Formula, Case, Method, Remark, Transition-state energy (relative to the separated reactants) [eV], Activation barrier (from the adsorbed state) [eV], Reaction energy (from the separated reactants to the adsorbed products) [eV]
α-cristobalite SiO2(101) with 4.9 single silanols per nm², "reaction O-[C3H9Si]* + MoO2Cl2 → O-MoOCl2(O[C3H9Si])* at a full inhibitor layer of (dimethylamino)trimethylsilane (bound by SiMe3(NMe2) + H* → SiC3H9* + C2H7N; 2.5 per nm²), less one molecule per cell,, 1.63 nm² cell", optB88-vdW//r2SCAN+rVV10, not checked against measurements, 1.38, 2.19, -0.58